DFT results

In the lab, Al4SiO8 (2:1 mullite, Pbam) shows a density of 3.125 g/cm³ (298 K, X-ray diffraction). Al4SiO8 (P-1) was studied in DFT-r2SCAN, where its density equals 3.47 g/cm³, its energy above competing phases equals 47 meV/atom and its cohesive energy equals 6.41 eV/atom.